DFT results

Ni3Ir(110) [P4/mmm], 9.2 Å slab by DFT (LDA) (remark: doubtful: it includes the strain energy of another functional's geometry) => E_surf 3.33 J m⁻²
YAsS(010) [Pnma], 7.5 Å slab by DFT (r2SCAN) => E_surf 0.93 J m⁻²